1. lanthanum ruthenium gallium carbide (La2Ru2Ga2C), thin (100)-oriented layer, roughly 13 angstroms thick, using the ordered phase's crystallographic axes, outermost gallium atoms replaced by silicon: HSE06 work function 3.7 eV